DFT results

| formula | case | method | remark | most stable charge state for EF at the valence band maximum of monolayer MoS₂ [e] | most stable charge state for EF at the CBM of single-layer MoS₂ [e] |
|---|---|---|---|---|---|
| an S vacancy with added Cl near the interface of amorphous Al2O3 on monolayer MoS2 | 1.5 Å into the monolayer MoS2 from interface 1 | r2SCAN+rVV10 | one site in one model; shallow levels aren't counted | 1 | 0.00 |